Na₂MgMnO₄ (space group P2/m) / r²SCAN+U / average volume of sodium atoms by Bader partitioning: 7.5 Å^3 / average volume of magnesium atoms by Bader partitioning: 4.4 Å^3 / average volume of manganese atoms by Bader partitioning: 7.0 Å^3 / average volume of oxygen atoms by Bader partitioning: 13.6 Å^3
Ti₅FeRh₆ (space group Immm) / r2SCAN / average volume of titanium atoms by Bader partitioning: 9.3 Å^3 / average volume of iron atoms by Bader partitioning: 12.7 Å^3 / average volume of rhodium atoms by Bader partitioning: 19.0 Å^3
Mg₁₀In₆Ga (space group P-31m) / r2SCAN / average volume of magnesium atoms by Bader partitioning: 8.3 Å^3 / average volume of indium atoms by Bader partitioning: 44.7 Å^3 / average volume of gallium atoms by Bader partitioning: 37.3 Å^3
ZrNi₂Zn (space group Fm-3m) / r2SCAN / average volume of zirconium atoms by Bader partitioning: 12.8 Å^3 / average volume of nickel atoms by Bader partitioning: 14.6 Å^3 / average volume of zinc atoms by Bader partitioning: 13.2 Å^3
Rb₃ScPu₂Te₆ (space group C2/m) / r²SCAN+rVV10 / average volume of rubidium atoms by Bader partitioning: 29.8 Å^3 / average volume of scandium atoms by Bader partitioning: 12.4 Å^3 / average volume of plutonium atoms by Bader partitioning: 23.6 Å^3 / average volume of tellurium atoms by Bader partitioning: 49.1 Å^3
La6Mg5Al (space group Cmmm) / r2SCAN / average volume of lanthanum atoms by Bader partitioning: 31.3 Å^3 / average volume of magnesium atoms by Bader partitioning: 28.8 Å^3 / average volume of aluminum atoms by Bader partitioning: 37.3 Å^3
TaMnB₃ (space group Cmcm) / r2SCAN / average volume of tantalum atoms by Bader partitioning: 10.9 Å^3 / average volume of manganese atoms by Bader partitioning: 9.4 Å^3 / average volume of boron atoms by Bader partitioning: 8.1 Å^3
Zn2PdCl6 (space group C2/c) / r²SCAN+rVV10 / average volume of zinc atoms by Bader partitioning: 11.7 Å^3 / average volume of palladium atoms by Bader partitioning: 20.3 Å^3 / average volume of chlorine atoms by Bader partitioning: 27.9 Å^3
Y₂ScC₂ (space group C2/m) / r2SCAN / average volume of yttrium atoms by Bader partitioning: 16.6 Å^3 / average volume of scandium atoms by Bader partitioning: 14.7 Å^3 / average volume of carbon atoms by Bader partitioning: 21.9 Å^3
Zr₃Ge (space group I-4) / r2SCAN / average volume of zirconium atoms by Bader partitioning: 19.7 Å^3 / average volume of germanium atoms by Bader partitioning: 25.7 Å^3
Ag₃TaTe₄ (space group P-43m) / r²SCAN+rVV10 / average volume of silver atoms by Bader partitioning: 23.6 Å^3 / average volume of tantalum atoms by Bader partitioning: 17.6 Å^3 / average volume of tellurium atoms by Bader partitioning: 42.0 Å^3
Ag₉Au₄Zn₁₁ (space group Cmmm) / r2SCAN / average volume of silver atoms by Bader partitioning: 17.8 Å^3 / average volume of gold atoms by Bader partitioning: 20.1 Å^3 / average volume of zinc atoms by Bader partitioning: 12.9 Å^3
HfZrTi2P2 (space group I4mm) / r2SCAN / average volume of hafnium atoms by Bader partitioning: 15.7 Å^3 / average volume of zirconium atoms by Bader partitioning: 15.0 Å^3 / average volume of titanium atoms by Bader partitioning: 11.8 Å^3 / average volume of phosphorus atoms by Bader partitioning: 21.6 Å^3
La₂Pd₄GaSi₃ (space group P-4m2) / r2SCAN / average volume of lanthanum atoms by Bader partitioning: 20.9 Å^3 / average volume of palladium atoms by Bader partitioning: 20.4 Å^3 / average volume of gallium atoms by Bader partitioning: 15.0 Å^3 / average volume of silicon atoms by Bader partitioning: 16.0 Å^3
InCrBr3 (space group P21/c) / r²SCAN+U+rVV10 / average volume of indium atoms by Bader partitioning: 28.9 Å^3 / average volume of chromium atoms by Bader partitioning: 12.8 Å^3 / average volume of bromine atoms by Bader partitioning: 33.2 Å^3
Cs2AgI5 (space group Fmmm) / r²SCAN+rVV10 / average volume of cesium atoms by Bader partitioning: 40.6 Å^3 / average volume of silver atoms by Bader partitioning: 28.2 Å^3 / average volume of iodine atoms by Bader partitioning: 51.0 Å^3
BaPdSb₃ (space group Cmcm) / r²SCAN+rVV10 / average volume of barium atoms by Bader partitioning: 27.6 Å^3 / average volume of palladium atoms by Bader partitioning: 22.9 Å^3 / average volume of antimony atoms by Bader partitioning: 29.9 Å^3
Ti₂PdPt₂ (space group P4/mbm) / r2SCAN / average volume of titanium atoms by Bader partitioning: 9.4 Å^3 / average volume of palladium atoms by Bader partitioning: 19.2 Å^3 / average volume of platinum atoms by Bader partitioning: 21.0 Å^3
TbOs₂Si₂ (space group I4/mmm) / r2SCAN / average volume of terbium atoms by Bader partitioning: 15.9 Å^3 / average volume of osmium atoms by Bader partitioning: 21.6 Å^3 / average volume of silicon atoms by Bader partitioning: 12.2 Å^3
IrSbAs (space group P2₁/c) / r2SCAN / average volume of iridium atoms by Bader partitioning: 19.8 Å^3 / average volume of antimony atoms by Bader partitioning: 21.4 Å^3 / average volume of arsenic atoms by Bader partitioning: 18.6 Å^3
ZrCo3P2 (space group C2/m) / r2SCAN / average volume of zirconium atoms by Bader partitioning: 12.6 Å^3 / average volume of cobalt atoms by Bader partitioning: 10.7 Å^3 / average volume of phosphorus atoms by Bader partitioning: 14.2 Å^3
Sr₂Eu(AsO₄)₂ (space group R-3m) / r2SCAN / average volume of strontium atoms by Bader partitioning: 16.1 Å^3 / average volume of europium atoms by Bader partitioning: 18.5 Å^3 / average volume of arsenic atoms by Bader partitioning: 7.4 Å^3 / average volume of oxygen atoms by Bader partitioning: 14.4 Å^3
Ba₃Au₂In₄ (space group C2/m) / r2SCAN / average volume of barium atoms by Bader partitioning: 28.2 Å^3 / average volume of gold atoms by Bader partitioning: 34.2 Å^3 / average volume of indium atoms by Bader partitioning: 31.9 Å^3
Au3O2(CO3)2 (space group P21/c) / r2SCAN / average volume of gold atoms by Bader partitioning: 18.9 Å^3 / average volume of carbon atoms by Bader partitioning: 3.4 Å^3 / average volume of oxygen atoms by Bader partitioning: 14.2 Å^3
CaCo₂N₂ (space group I4/mcm) / r2SCAN / average volume of calcium atoms by Bader partitioning: 13.7 Å^3 / average volume of cobalt atoms by Bader partitioning: 13.9 Å^3 / average volume of nitrogen atoms by Bader partitioning: 13.5 Å^3
C9H11ClCuN6 (space group Pmn21) / r²SCAN+rVV10 / average volume of copper atoms by Bader partitioning: 11.0 Å^3 / average volume of carbon atoms by Bader partitioning: 10.5 Å^3 / average volume of nitrogen atoms by Bader partitioning: 13.3 Å^3 / average volume of hydrogen atoms by Bader partitioning: 5.6 Å^3 / average volume of chlorine atoms by Bader partitioning: 34.1 Å^3
Sc2MgRu (space group P4/mmm) / r2SCAN / average volume of scandium atoms by Bader partitioning: 12.9 Å^3 / average volume of magnesium atoms by Bader partitioning: 23.5 Å^3 / average volume of ruthenium atoms by Bader partitioning: 31.6 Å^3
BaIrPd₂In₄ (space group R-3m) / r2SCAN / average volume of barium atoms by Bader partitioning: 31.1 Å^3 / average volume of iridium atoms by Bader partitioning: 21.0 Å^3 / average volume of palladium atoms by Bader partitioning: 22.4 Å^3 / average volume of indium atoms by Bader partitioning: 22.4 Å^3
Ta₅Ge₃ (space group I4/mcm) / r2SCAN / average volume of tantalum atoms by Bader partitioning: 15.9 Å^3 / average volume of germanium atoms by Bader partitioning: 17.6 Å^3
Ba₂NiIrGa₆ (space group R-3m) / r2SCAN / average volume of barium atoms by Bader partitioning: 26.9 Å^3 / average volume of nickel atoms by Bader partitioning: 17.2 Å^3 / average volume of iridium atoms by Bader partitioning: 25.1 Å^3 / average volume of gallium atoms by Bader partitioning: 19.8 Å^3
C₁₄H₁₅NO₇ (space group P2₁) / r²SCAN+rVV10 / average volume of carbon atoms by Bader partitioning: 7.8 Å^3 / average volume of hydrogen atoms by Bader partitioning: 5.3 Å^3 / average volume of oxygen atoms by Bader partitioning: 14.9 Å^3 / average volume of nitrogen atoms by Bader partitioning: 14.8 Å^3
Pt₃Bi₂Sb₂ (space group P2₁/c) / r2SCAN / average volume of platinum atoms by Bader partitioning: 23.1 Å^3 / average volume of bismuth atoms by Bader partitioning: 25.3 Å^3 / average volume of antimony atoms by Bader partitioning: 23.7 Å^3